Simulation summary

Ba4GaO (Pmn21), neutral O vacancy, 24-atom cell, from the pure elements / HSE (remark: doubtful: it includes the strain energy of another functional's geometry) / E<sub>form</sub>: 5.0 eV
(110)-oriented Pt<sub>2</sub>FeW surface (P4/mmm), t<sub>film</sub> = 3.8 Å / r²SCAN / DOS within ~0.2 eV of E<sub>F</sub>: 0.690 states/eV per atom / maximum site-projected spin moment: 3.355 μ_B
MgPtIn (F-43m), (110) surface, 6.7 Å film / r²SCAN / calculated band gap E<sub>g</sub>: 0.0 eV
BaSrO2 (Cmmm) / DSH / calculated band gap E<sub>g</sub>: 4.8 eV
Cu<sub>4</sub>Au<sub>5</sub>Ge (P4/mmm) / GGA-PBEsol / unit-cell edge length a: 3.105 angstrom / c-axis lattice parameter: 15.43 angstrom / density: 14.64 g/cm3 / average nearest-neighbor distance ⟨d<sub>NN</sub>⟩: 2.664 angstrom / shortest nearest-neighbor distance: 2.637 angstrom
BaNbRhAs2 (I-4m2), (100) surface, 6.1 Å film / WC / calculated band gap E<sub>g</sub>: 0.0 eV
(100)-oriented diindium selenide surface (C2/m), t<sub>film</sub> = 9.1 Å / HSE (remark: doubtful: it includes the strain energy of another functional's geometry) / specific surface energy: 0.3 J/m2
Ga<sub>2</sub>Mo<sub>2</sub>C (P6<sub>3</sub>/mmc), palladium substituting for molybdenum (Pd<sub>Mo</sub>), on 1 of 16 sublattice sites / HSE / DOS within ~0.4 eV of E<sub>F</sub>: 0.264 states/eV per atom
Ga<sub>8</sub>Cu<sub>4</sub>Y (C2/m), neutral carbon interstitial defect (C<sub>i</sub>), 26 atoms per supercell, pure elements as reference / r²SCAN+D3(BJ) / E<sub>form</sub>: 2.3 eV
β-tellurium(I) iodide (C2/m), free-standing 2D crystal, 2L / revTPSS / direction-averaged hole mass m<sub>h</sub> (harmonic mean): 1.411 m_e
TaMoC2 (P3) / SCAN / DOS within ~0.4 eV of E<sub>F</sub>: 0.295 states/eV per atom
Cd<sub>7</sub>ZnS<sub>2</sub>Se<sub>4</sub>Te<sub>2</sub> (Imm2) / HSE / volume per atom: 29 Å³/atom